| crystal | space group | method | minimum copper–oxygen bond distance d_min [angstrom] | minimum scandium–oxygen bond distance d_min [angstrom] | minimum gadolinium–oxygen bond distance d_min [angstrom] |
|---|---|---|---|---|---|
| Cu2 Gd1 O4 Sc1 | P3̄m1, #164 | r2SCAN | 1.81 | 2.18 | 2.27 |